Computed values

[DFT-PBEsol] inverse Heusler AlFeMn₂ (F4̄3m), (110) facet, 8.0 Å film (remark: doubtful): nearest-neighbor distance averaged over all atoms = 2.375 angstrom, separation of the film's two opposite outermost atomic planes = 6.348 angstrom, shortest interatomic distance d_min = 2.315 angstrom